DFT (LDA) run on SnGe2Br6 [C2/m] finished: energy at which optical absorption first reaches 10 per micrometre = 2.898 eV, reflectance at 589 nm = 24.46 %, refractive index at a wavelength of 589 nm = 2.957, imaginary refractive index (589 nm) = 0.039, refractive index at a wavelength of 193 nm = 0.706, imaginary refractive index (193 nm) = 1.877